First-principles data

Compound & Method & Al-Br bond length in the transition state (breaking bond) [angstrom] & abs(ν$_{imag}$) at the TS, rigid slab [1/cm] & net Bader charge on the adsorbate in the activated complex [e] & Zero-point energy correction to the forward activation energy [eV] \\
\hline
AlH–Br bond-breaking step AlHBr* → AlH* + Br* on Al-terminated D023-ZrAl$_{3}$(110) & rev-vdW-DF2 & 3.01 & 51 & -0.78 & -0.03 \\